Computed values

| compound | system | theory | remark | result |
|---|---|---|---|---|
| Mo(CO)6 at the clean hexagonal La2O3(0001) surface | associative (non-dissociative) adsorption at 0.83 nm⁻² | rev-vdW-DF2//r2SCAN+rVV10 | not checked against measurements; a bond of the surface opens | adsorption energy (negative if bound) -0.71 eV |
| In-Zn-O in the amorphous phase (In:Zn at. ratio 1:5) | Zn atom (neighbours O at 1.91, 1.93 and 1.98 Å; H at 1.80 Å; nearest metal Zn at 2.75 Å; 1.8 Å from the defect) at an O vacancy holding two H (charge +2; as one H on metal and a hydroxyl; the missing O was bonded to 4 Zn; nearest metals Zn at 1.7 Å, Zn at 2.0 Å, Zn at 2.2 Å, Zn at 2.6 Å and In at 3.1 Å) | r2SCAN ΔSCF | not checked against measurements; a learned potential made the glass; includes a lasting rearrangement of the glass; without the cell's charged background, about 0.2 eV higher per unit of positive charge | Zn 2p XPS binding energy shift vs. the mean over Zn atoms in the defect-free film 0.29 eV |
| gaseous FeBr(CO)3 | name: bromotricarbonyliron | CCSD(T)//ωB97X-D3(BJ) | not checked against measurements; a ground state's spin is unsure | vertical IE 8.58 eV; vertical electron affinity 1.53 eV |
| bare Mo(110) slab | surface Mo atom (bonded to H and 10 Mo; 0.1 Å above the adsorbate-free surface's top heavy atom) beside intact adsorbed (3-aminopropyl)triethoxysilane, surface concentration Γ = 0.65 nm⁻² | r2SCAN on r2SCAN+rVV10 geometries | - | Bader charge on Mo in the ground state -0.02 e; Bader charge of Mo with the core hole (hole charge included) -0.47 e |
| atomic Al adsorbed on Al/Cu-terminated θ-CuAl2(101) | - | rev-vdW-DF2 | this method missed its lab check | formation energy with respect to Al(s) 0.02 eV |
| GaN | $\mathrm{Mn_{Ga}}$-$\mathrm{B_{Ga}}$ associate, charge +2, Cs symmetry, local vibrational mode: the 2nd highest of 8 found about its light atoms | DFT-r2SCAN | - | kinetic energy distribution (KED) fraction for the B atom in the defect 0.67; highest single-atom kinetic energy fraction of the mode among 3 N neighbors at 1.53 Å from the defect B atom 0.12; KE(N)/KE(mode) for N at 1.53 Å from defect B (2nd highest ratio of 3 such atoms) 0.09; fraction of the mode's kinetic energy on an N atom 1.53 Å from the defect's B (3rd largest fraction among 3 such atoms) 0.06; angle of the mode eigenvector to the crystallographic c axis at the defect's boron atom 20 ° |
| tetragonal (P42/nmc) Hf0.5Zr0.5O2 with Ge on 3.12% of the cation sites and Ce on 3.12% of the cation sites | stress-free, one quasi-random Hf15Zr15GeCeO64 cell | r2SCAN+rVV10 | - | effective coordination number around Ge 4.0; mean bond length around Ge 1.791 Å; effective coordination number around Hf 6.5; mean bond length around Hf 2.134 Å; effective coordination number around Zr 6.7; mean bond length around Zr 2.153 Å |
| initially bare TiN(100), then modified (added O: 5.6 per nm²) | recoil ejection of TiO2 from the surface, kick along the outward normal to the group TiO2 as a whole with ligands that it shared with its neighbours, which has 2 Ti-N and 2 O-Ti bonds to the surface and whose Ti lies 1.04 Å below the highest atom, 0.71 nm² cell at 0 K, one trajectory after a recoil of 16.89 eV | r2SCAN molecular dynamics | - | ΔE$_{pot}$ at 92.36 fs 11.94 eV; ΔE$_{pot}$ at 117.52 fs 13.37 eV |